crystal & system & method & remark & ⁶⁷Zn quadrupole coupling C_Q (eQV_zz/h) [MHz] & asymmetry ηQ of the quadrupole coupling tensor \\
\hline
amorphous In-Zn-O with In:Zn = 1:5 & Zn atom (bonded to 4 O; 3.94 Å from the defect) at interstitial H (charge +1; as a hydroxyl; nearest metals In at 2.5 Å, Zn at 2.5 Å, Zn at 2.6 Å, Zn at 2.8 Å and Zn at 2.8 Å) & DFT-r2SCAN & such values missed their lab check; a learned potential made the glass; includes a lasting rearrangement of the glass & 33.6 & 0.79 \\